Calculated properties

r2SCAN + Kubo-Greenwood on PBEsol geometries gives Ru36Si24N40 as a non-crystalline solid (melt-quenched, atoms at rest) (remark: this method missed its lab check on glasses; the true value may be far higher, owing to localization; glasses richer in Si come out far too low; some light atoms bonded to each other; its elements have begun to separate, so it may depend on the cell's size; quenched so fast that a real film may be bonded otherwise; not fully relaxed; a learned potential made the glass) a ρ_res of 423 μΩ·cm.
DFT-r2SCAN gives an O atom (bonded to 1 In, 1 Ga and 2 Zn; 2.95 Å from the defect) at an O vacancy holding two H (charge +2; as one H on metal and a hydroxyl; the missing O was bonded to 1 Ga and 3 Zn; nearest metals Ga at 1.6 Å, Zn at 2.1 Å, Zn at 2.1 Å, Zn at 2.6 Å and In at 3.4 Å) in amorphous In-Ga-Zn-O (In:Ga:Zn = 1:3:6) (remark: such values missed their lab check; a learned potential made the glass) a ¹⁷O quadrupole coupling constant (C_Q) of 3.10 MHz and an EFG asymmetry parameter η of 0.69.
DFT (LDA) predicts that a bilayer of SnSSe (Se-Sn-S from the bottom) on GaSe sliding from AbbA BaC to AbbA CbA stacking (sites lettered from the bottom, anions in capitals, strained to a common lattice) (remark: not checked against measurements) has a peak interlayer shear stress (out of AbbA CbA stacking) of 367 MPa.
PBE0-D3(BJ)/SMD//B3LYP-D4 gives aqueous Si-O scission with HF as the etching species (SiF3-OSiH3 cluster for SiO2) (6 further explicit waters, etchant at 1 mol/L, associative path) (remark: this method missed its lab check; the change with temperature is unreliable; rough, as its top isn't a saddle) a per-bond log10 TST rate (rate in s⁻¹) for 1 M etchant at T = 80 °C of 6.2.
DFT-r2SCAN predicts that C on P's site next to a vacancy of P in zinc-blende InP (F-43m) (charge 0, C1 symmetry, local vibrational mode: the highest of 3, mainly a stretch of In-C) has a harmonic wavenumber of 565 cm-1, an ω_harm (64-site cell, 1 k-point) of 575 cm-1 and a harmonic wavenumber ν̃ with the defect's carbon-12 atom replaced by carbon-13 of 544 cm-1.
DFT-HSE06 predicts that Si on Hf's site next to a vacancy of O in HfO2 (Pca21) (charge -1, spin 1/2, on the O site with 3 Hf at a mean 2.10 Å, about C1 symmetry, nucleus: O with 3 Hf at 2.08 to 2.12 Å, 2.73 Å from the atom with the most spin) (remark: the electron may be partly the host's own) has an integrated p spin density inside the atomic PAW sphere of 0.016 electrons.
PBEsol on rescaled r2SCAN geometries predicts that a substrate-free layer, 0.76 nm thick, parallel to the (111) plane of CoSi (P2_13) (12 atomic layers, unlike faces with the top one Co-terminated and cut 0.71 Å above the next Si layer, with 3 H atoms/nm² adsorbed in an ordered layer on the top face) (remark: this method missed its lab check on elements' work functions) has a WF (avg. of top and bottom faces) of 4.85 eV.
transition-state theory with Eckart tunneling on PW6B95-D3(BJ)//ωB97X-D3(BJ) gives the homogeneous gas-phase protolytic reaction between AlH(CH3O)(CH3) and CH3OH producing AlH(CH3O)2 and CH4 (remark: the same calculation in ωB97M-V missed its lab check on rates; overstated, as the saddle lies below the reactants) a log10 rate constant (cm3 molecule-1 s-1, 100 °C, high-P limit) of -13.2, a log10 rate constant (cm3 molecule-1 s-1, 200 °C, high-P limit) of -13.5, a log10 rate constant (cm3 molecule-1 s-1, 300 °C, high-P limit) of -13.6 and a log10 rate constant (cm3 molecule-1 s-1, 400 °C, high-P limit) of -13.7.
transition-state theory on HSE06-D3(BJ)//r2SCAN+rVV10 with a ωB97M-V cluster correction gives the reaction O-SiHCl2* + OH → O-SiCl2* + H2O (hydrogen abstraction by a radical; following O-H* + SiHCl3 → O-SiHCl2* + HCl; the grafted Si is bonded to one O of the surface) on α-cristobalite SiO2(101) with 4.9 single silanols per nm² (1.63 nm² cell) (remark: not checked against measurements; a higher saddle may lie on the way; depends by tenths of an eV on whether the radical is hydrogen-bonded; depends on whether the radical takes a hydrogen bond; the saddle covers only a later part of the step) a decimal logarithm of the barrier-crossing rate constant in s⁻¹ from the initial state at 100 °C of -6.7, a decimal logarithm of the barrier-crossing rate constant in s⁻¹ from the initial state at 200 °C of -2.8, a decimal logarithm of the barrier-crossing rate constant in s⁻¹ from the initial state at 300 °C of -0.2 and a decimal logarithm of the barrier-crossing rate constant in s⁻¹ from the initial state at 400 °C of 1.5.
DFT-HSE06 predicts that a nearest-neighbor V_O–C_N pair in sinoite (Si2N2O) (in its lowest form at each charge) (remark: not checked against measurements) has a lowest eigenvalue of the elastic dipole tensor in charge state +1, with the Fermi level at the VBM (positive for lattice expansion) of 0.3 eV, an elastic dipole P_mid (intermediate eigenvalue, positive for outward expansion of the crystal), charge +1, E_F = VBM of 10.1 eV and a highest elastic dipole principal value for the defect with charge +1, Fermi level at the top of the valence band (expansion positive) of 12.9 eV.
r2SCAN molecular dynamics predicts that one impact of a neutral 5 eV H atom on fluorine-terminated silicon (100) in the 2×1 reconstruction (one F at each end of every dimer) (incident along the normal, aimed at a point 0.1 Å from the highest Si atom, on a line that passes 0.59 Å from F 1.5 Å above the top and 0.10 Å from Si at the top, slab at 0 K, depths below the host's highest atom, negative above it) (remark: the total energy wasn't well conserved; one trajectory, not a mean) has a potential energy change at 13.9 fs of 0.03 eV, a potential energy change at 16.7 fs of 3.27 eV, a potential energy change at 30.9 fs of 0.78 eV, a potential energy change at 47.2 fs of 0.11 eV, a potential energy change at 66.8 fs of 1.24 eV and a potential energy change at 86.2 fs of 1.31 eV.
DFT-r2SCAN predicts that a Zn atom (bonded to 4 O; 2.52 Å from the defect) at interstitial H (charge -1; as a hydroxyl; nearest metals Ga at 2.3 Å, Zn at 2.5 Å, Ga at 2.7 Å, Zn at 2.8 Å and Ga at 2.9 Å) in amorphous GaZnO_x (Ga/Zn = 2/1) (remark: such values missed their lab check; a learned potential made the glass; metals trap two of the electrons; the sign means little, as η is near 1) has a zinc-67 quadrupolar coupling C_Q of -22.4 MHz and an EFG asymmetry parameter η of 0.97.
one-shot HSE06 on r2SCAN+rVV10 orbitals and geometries gives a free-standing (111) slab of polar orthorhombic (Pca21) Hf0.5Zr0.5O2 with 6 cation layers (polar axis c, Hf and Zr in alternate planes, 1×2 cell, with 2 × (OH⁻ added on the positive face and H⁺ added on the negative face), doped with 2 La for Hf and 1 O vacancy per 91 Å² cell, dopants in the outermost cation layer at the polarization's positive face) (remark: the same calculation in r2SCAN+rVV10 missed its lab check; includes a lasting rearrangement of the host) an energy change on moving La from the middle of the film to the given site (negative if favorable) of -2.379 eV per La.
rev-vdW-DF2//r2SCAN+rVV10 gives HCOOH adsorbed on bare β-Si3N4(0001) (coverage 0.67 per nm², intact) (remark: not checked against measurements; the surface is metastable, as it has a lower form; at best metastable, as a reacted form is lower in r2SCAN+rVV10) an adsorption energy E_ads (negative = exothermic) of -2.55 eV.
ωB97X-D3(BJ) gives the Ga(CH3)2F···SiF3CH3 product complex formed by gas-phase ligand exchange between Ga(CH3)3 and SiF4 (singlet) a r(Si–C) for the bond made in the reaction of 1.82 Å and a bond order (Mayer) of the Si–C bond formed on going from reactants to products of 1.20.
r2SCAN on r2SCAN+rVV10 geometries gives a surface Mo atom (bonded to 10 Mo, and to O and C of the adsorbate; level with the adsorbate-free surface's top heavy atom; one of 3 alike) beside intact adsorbed Cr(CO)6 on bare Mo(110) (coverage 0.89 per nm²) a Mo Bader charge (ground state) of 0.33 e and a final-state partial charge on Mo from Bader analysis, including the charge of the core hole of -0.12 e.
rev-vdW-DF2 gives an ordered monolayer of the amine C10H6F17N (R-NH2 → RNH2*, R = 1H,1H,2H,2H-perfluorodecyl) on bare (1-102)-oriented α-Al2O3 substrate (remark: this kind of calculation missed its lab check) a grafting density σ with minimum energy per molecule (σ = 2.05, 2.74 or 3.08) of 2.05 molecules/nm².
DFT-HSE06 gives the point defect Ag_Si in 4H-SiC (P6_3mc) (4H polytype, charge +1, spin 1, on the hexagonal site of Si, about C1 symmetry, nucleus: C with 4 Si at 1.87 to 1.89 Å, 2.9 Å from the atom with the most spin) an A_iso(¹³C) of 7.57 MHz, a ¹³C anisotropic hyperfine parameter b (A∥ = a + 2b) of 2.39 MHz, a Voronoi spin population of the atom of 0.042 electrons, a s-projected spin magnetization within the atom's PAW sphere of 0.003 electrons and an integrated p spin density inside the atomic PAW sphere of 0.025 electrons.
rev-vdW-DF2 on r2SCAN+rVV10 geometries predicts that one C atom on free-standing graphene with a divacancy whose 4 rim atoms are replaced by N (remark: barely checked against measurements) has a binding energy at the most stable site (relative to the free atom, positive if bound) of 5.64 eV and a lowest-energy-site energy relative to adsorption on the pristine layer of -4.30 eV.
r2SCAN+rVV10 gives a regular Si-O bond near the interface of SiO2 on Si0.75Ge0.25(001) strained to Si (0.8 Å into the amorphous SiO2 from interface 1, total charge 0, reaction: Si-O + H2O → Si-OH + H-O) (remark: one path at one site in one model; the bonds that change differ from those named; not checked against measurements) a forward activation energy of 2.08 eV, an activation energy of the reverse reaction of 0.53 eV and an energy change of the reaction (products minus reactants) of 1.55 eV.
ωB97X-D3(BJ) predicts that the product complex of the gas-phase protolysis NiCp2 + CH3CH2OH → Ni(CH3CH2O)Cp + CpH (triplet) has a length of the Ni–C bond that is cleaved in the reaction of 2.52 Å, a MBO of the Ni–C bond that breaks in the reaction of 0.39, a length of the H–O bond that is cleaved in the reaction of 5.02 Å, a MBO of the H–O bond that breaks in the reaction of 0.00, a r(Ni–O) for the bond made in the reaction of 1.81 Å and a bond order (Mayer) of the Ni–O bond formed on going from reactants to products of 0.88.
rev-vdW-DF2//r2SCAN+rVV10 predicts that the reaction N(surface) + 3 HCl(g) → 3 Cl(surface) + NH3(g) on initially bare ZrN(100) with 2.4 N per nm² removed and 3 Cl put in place of each (0.84 nm² cell) (remark: not checked against measurements) has a mean reaction energy between zero coverage and this coverage of -3.83 eV and a mean differential reaction energy over the coverage step from 1.2 per nm² to this coverage of -3.38 eV.
r2SCAN+rVV10 predicts that a free-standing (001) film of 2 cation layers cut from tetragonal (P42/nmc) ZrO2 (indexed on a 3.6 × 3.6 × 5.2 Å cell, with 2 H2O taken up on each face per 26 Å² cell) (remark: not checked against measurements; it may have no barrier to the lower form; sensitive to the arrangement of H; only metastable) has a mean d(cation–H2O) for H2O bonded to 2 cations on the face with lower E_vac of 2.40 Å and a mean q_Bader of H2O bound to 2 cations (face with lower E_vac) of 0.00 e.
rev-vdW-DF2//r2SCAN+rVV10 gives the etch step (*Ge)(*Si)(*SiH)GeF + HF(g) → (*Ge)(*SiH)GeF2 + *SiH (HF breaking the Ge-Si back bond) on H-terminated Si0.5Ge0.5(100)-(2×1) with one H per dimer atom (at the Ge that starts bonded to F at 1.77, Si at 2.40, Si at 2.46 and Ge at 2.44 Å, whose 2.40 Å bond breaks, 1.22 nm² cell) (remark: not checked against measurements; one random arrangement of the alloy) a pre-reaction adsorption energy (negative = favorable) of -0.52 eV and a ΔE_rxn from isolated reactants to product of -0.09 eV.
r2SCAN+rVV10 gives the reaction Se-Se + CH3OH → Se-OCH3 + H-Se of one molecule with one Se-Se bond in GeSe2 with an amorphous structure (at one 2.34 Å bond picked as typical, with the attacked Se bonded to 1 Se and 1 Ge, and the leaving Se to 1 Se and 1 Ge at an angle of 98° to the bond) (remark: this method missed its lab check on reaction energies; a learned potential made the glass; counted from a lower form of the glass) a ΔG of reaction at 25 °C, 1 bar per gas of 1.46 eV, a ΔG of reaction at 400 °C, 1 bar per gas of 2.10 eV and a ΔG of reaction at 900 °C, 1 bar per gas of 2.88 eV.
PBEsol + non-self-consistent spin-orbit coupling on rescaled r2SCAN geometries predicts that a free-standing 0.83 nm diameter [100] nanowire of OsAl (Pm-3m) (12 atoms per repeat, as Al6Os6) (remark: functionals differ widely on its moments; its moments gain little, and may vanish with more k-points) has a g(E_F), electronic density of states per atom at the Fermi level of 0.975 states/(eV atom).
rev-vdW-DF2 with HSE06 band edges predicts that the point defect Au_i in 2H-MoSe2 (with the pure elements as reservoirs) (remark: a lower state may be missing; not checked against measurements) has an E_form (E_F at midgap) of 2.58 eV and a most stable charge state with the Fermi level at midgap of 1 e.
HSE06 (partly with r2SCAN force constants) + T-matrix and Boltzmann transport gives the point defect Sn_Zn in ZnTe (neutral, Sn relaxed off the site, like an interstitial beside a vacancy, 1e20 defects/cm³) (remark: the same calculation in r2SCAN missed its lab check) a phonon thermal conductivity k_ph at 300 K for a Casimir length of 20 nm of 2.08 W m⁻¹ K⁻¹, a phonon thermal conductivity k_ph at 300 K for a Casimir length of 100 nm of 3.61 W m⁻¹ K⁻¹ and a phonon thermal conductivity k_ph at 300 K for a Casimir length of 1000 nm of 5.99 W m⁻¹ K⁻¹.
r2SCAN+rVV10 predicts that the reaction Si-CH3 + HBr → Si-Br + CH4 of one molecule with one Si-CH3 bond in hydrogenated amorphous silicon carbide (SiC:H) with 42% H (modelled as Si40C44H60) (at one 1.87 Å bond picked for a low transition state, with the attacked Si bonded to 1 H and 3 C, and the leaving C to 3 H and 1 Si at angles of 107°, 112° and 114° to the bond, in the product) (remark: the glass is a bond-switching model) has a separation between the Si under attack and the incoming molecule's Br of 2.26 Å.
transition-state theory on r2SCAN+rVV10 predicts that a single Y adatom on the Al(111) surface (remark: this method missed its lab check on barriers) has a per-path rate constant for hopping in the lowest-barrier direction at 25 °C of 4.9e+09 s⁻¹, a per-path rate constant for hopping in the lowest-barrier direction at 100 °C of 1.6e+10 s⁻¹ and a per-path rate constant for hopping in the lowest-barrier direction at 250 °C of 6e+10 s⁻¹.
DFT-r2SCAN predicts that a Zn atom (with a share of the trapped electrons; neighbours O at 1.97, 2.05 and 2.08 Å; nearest metal Ga at 2.48 Å; 2.02 Å from the defect) at an O vacancy (charge 0; the missing O was bonded to 2 Ga and 2 Zn; nearest metals Ga at 1.3 Å, Zn at 1.8 Å, Zn at 2.0 Å, Ga at 2.4 Å and Ga at 3.2 Å) in amorphous In-Ga-Zn-O (In:Ga:Zn = 1:2:1) (remark: not checked against measurements; a learned potential made the glass; includes a lasting rearrangement of the glass; with the core hole its sign may differ) has a ΔE_B(Zn 1s, initial state) with respect to the pristine-film Zn average of 0.88 eV and a defect-induced initial-state shift in the Zn 1s binding energy of the same atom of 0.56 eV.
HSE06 on r2SCAN+rVV10 geometries predicts that zinc- and titanium-codoped wurtzite Al0.75Sc0.25N, with 8.33% and 8.33% of cation sites occupied, respectively (stress-free, one quasi-random Al28Sc12Ti4Zn4N48 cell, lowest unconstrained path found for polarization reversal in 48 formula units) (remark: not checked against measurements) has a polarization switching barrier of 63.0 meV per formula unit.